Computed values

* amorphous SiO2 with 4.1 OH per nm², loss peak (mostly the O-H stretch of OH bonded to Hf; the higher in wavenumber of 2 such) in the infrared difference spectrum (after less before, reacting groups only, field normal to the surface, 20 cm-1 line width) of the step O-H* + O-Hf(OH)3* → (O)2Hf(OH)2* + H2O (earlier: HfCl4 binds at O-H and loses Cl as HCl, then H2O replaces the grafted group's Cl with OH, releasing HCl (three times)), 1.5 nm² cell: r2SCAN+rVV10 (remark: not checked against measurements; one small patch, and a learned potential made the glass; the product may have lower forms) loss of infrared intensity per cell, expressed as that of a single line of equal height 140 km/mol